According to HSE, a Si atom (bonded to 3 C at 1.88 to 1.89 Å and 1 Si at 2.15 Å; bonded to the added Si; 5.7 Å into the 4H-SiC from the interface at the Si face (0001) of 4H-SiC) at Si on C's site (charge 0; 6.4 Å into the 4H-SiC from the interface at the Si face (0001) of 4H-SiC) in a stack of SiO2 on the polar faces of 4H-SiC (remark: one small model of the interface) has a ground-state intrinsic atomic orbital (IAO) charge on the silicon atom of 0.81 e.